Simulation summary

Compound & Space group & Method & Result \\
\hline
Mg4Te3S & Pmm2 & r2SCAN+rVV10 & average Bader volume of Mg 7.3 Å3; average Bader volume of Te 56.7 Å3; average Bader volume of S 42.9 Å3 \\
NaSn(C2O4)F·H2O & P-1 & r2SCAN+rVV10 & average Bader volume of Na 8.5 Å3; average Bader volume of Sn 24.9 Å3; average Bader volume of H 2.0 Å3; average Bader volume of C 4.8 Å3; average Bader volume of O 16.6 Å3; average Bader volume of F 14.2 Å3 \\
La$_2$W$_3$Si$_4$ & P2$_1$/c & r²SCAN & average Bader volume of La 19.4 Å3; average Bader volume of W 18.2 Å3; average Bader volume of Si 17.3 Å3 \\
KGaSe3 & P1 & r2SCAN+rVV10 & average Bader volume of K 22.9 Å3; average Bader volume of Ga 14.2 Å3; average Bader volume of Se 35.9 Å3 \\
Sr2Ag4In5 & Fmmm & r²SCAN & average Bader volume of Sr 21.6 Å3; average Bader volume of Ag 25.4 Å3; average Bader volume of In 27.1 Å3 \\
AgAuIn$_2$ & Amm2 & r²SCAN & average Bader volume of Ag 20.3 Å3; average Bader volume of Au 23.8 Å3; average Bader volume of In 20.1 Å3 \\
HfAuSi & C2/m & r²SCAN & average Bader volume of Hf 14.2 Å3; average Bader volume of Au 21.3 Å3; average Bader volume of Si 15.5 Å3 \\
Ti$_3$Ta$_3$B$_4$ & Amm2 & r²SCAN & average Bader volume of Ti 10.0 Å3; average Bader volume of Ta 14.6 Å3; average Bader volume of B 11.7 Å3 \\
CaRhSi$_3$ & I4mm & r²SCAN & average Bader volume of Ca 13.0 Å3; average Bader volume of Rh 22.7 Å3; average Bader volume of Si 16.7 Å3 \\
Sr$_2$Rh$_2$As & C2/c & r²SCAN & average Bader volume of Sr 19.3 Å3; average Bader volume of Rh 25.2 Å3; average Bader volume of As 24.3 Å3 \\
Y$_4$Ni$_3$Ge$_8$ & Pmm2 & r²SCAN & average Bader volume of Y 15.6 Å3; average Bader volume of Ni 14.4 Å3; average Bader volume of Ge 21.2 Å3 \\
Ba$_3$S$_2$ & R$\bar{3}$m & r2SCAN+rVV10 & average Bader volume of Ba 38.8 Å3; average Bader volume of S 37.0 Å3 \\
Ni$_2$RhPt & P4/mmm & r²SCAN & average Bader volume of Ni 10.2 Å3; average Bader volume of Rh 14.6 Å3; average Bader volume of Pt 16.2 Å3 \\
MgWNi$_{14}$ & P4/mmm & r²SCAN & average Bader volume of Mg 4.7 Å3; average Bader volume of W 13.5 Å3; average Bader volume of Ni 11.3 Å3 \\
Na$_3$B$_6$O$_{10}$Cl & P2$_1$2$_1$2$_1$ & r²SCAN & average Bader volume of Na 9.3 Å3; average Bader volume of B 1.4 Å3; average Bader volume of O 15.6 Å3; average Bader volume of Cl 39.4 Å3 \\
FrBiMnCl$_6$ & P312 & r2SCAN+U+rVV10 & average Bader volume of Fr 44.2 Å3; average Bader volume of Bi 20.4 Å3; average Bader volume of Mn 11.4 Å3; average Bader volume of Cl 33.9 Å3 \\
LuY$_3$O$_6$ & C2 & r²SCAN & average Bader volume of Lu 12.5 Å3; average Bader volume of Y 12.9 Å3; average Bader volume of O 15.9 Å3 \\
C$_{14}$H$_{10}$IN & Cc & r2SCAN+rVV10 & average Bader volume of C 11.1 Å3; average Bader volume of H 6.7 Å3; average Bader volume of N 10.8 Å3; average Bader volume of I 45.0 Å3 \\
C12H9Br2IN2Zn & P-1 & r2SCAN+rVV10 & average Bader volume of N 13.8 Å3; average Bader volume of H 6.2 Å3; average Bader volume of Zn 12.8 Å3; average Bader volume of C 10.5 Å3; average Bader volume of I 44.2 Å3; average Bader volume of Br 39.4 Å3 \\
La$_5$NiGe$_2$ & Pbam & r²SCAN & average Bader volume of La 26.4 Å3; average Bader volume of Ni 28.2 Å3; average Bader volume of Ge 35.5 Å3 \\
finnemanite (Pb$_5$As$_3$O$_9$Cl) & - & r²SCAN & average Bader volume of Pb 23.5 Å3; average Bader volume of As 18.3 Å3; average Bader volume of O 14.6 Å3; average Bader volume of Cl 27.0 Å3 \\
YNi$_2$Sn$_2$ & I4/mmm & r²SCAN & average Bader volume of Y 17.2 Å3; average Bader volume of Ni 16.2 Å3; average Bader volume of Sn 24.0 Å3 \\
InGa3Sn & P-1 & r²SCAN & average Bader volume of In 25.1 Å3; average Bader volume of Ga 19.4 Å3; average Bader volume of Sn 27.4 Å3 \\
ZnInAlTe$_4$ & I$\bar{4}$ & r2SCAN+rVV10 & average Bader volume of Zn 17.2 Å3; average Bader volume of In 24.1 Å3; average Bader volume of Al 8.6 Å3; average Bader volume of Te 43.2 Å3 \\